[r²SCAN] Ca3Cu2Au4 in C2/m, No. 12: electrons per atom (filled shells, Cu 3d) = 9.8, band centre from the Fermi level (filled shells, Cu 3d) = -2.56 eV, electrons per atom (filled shells, Au 5d) = 9.8, band centre from the Fermi level (filled shells, Au 5d) = -4.80 eV
[r²SCAN+U shifted to the HSE06 gap] ZnCr3O(PO4)3 in P2_1/m, No. 11: onset of direct absorption at 1 per μm = 3.75 eV, calculated onset above band gap = 0.19 eV, onset of direct absorption at 10 per μm = 5.39 eV, direct absorption at 589 nm = 0.00 per μm, efficiency of an ideal solar cell 0.5 μm thick by direct absorption = 0.5 %